compound	space group	system	functional	nuclear quadrupole coupling constant of ¹¹B [MHz]	EFG asymmetry (V_xx − V_yy)/V_zz	integrated spin magnetization in the atom's Voronoi volume [electrons]	integrated s spin density inside the atomic PAW sphere [electrons]	p-projected spin magnetization within the atom's PAW sphere [electrons]
h-BN	P63/mmc	defect pair of a vacancy on the N sublattice and an Al-on-B substitution, at the measured lattice, charge 0, spin 1/2, about C2 symmetry, nucleus: B with 3 N at 1.44 Å, 2.47 Å from the atom with the most spin, mean of 2 alike	HSE06	3.73	0.04	0.012	0.003	0.009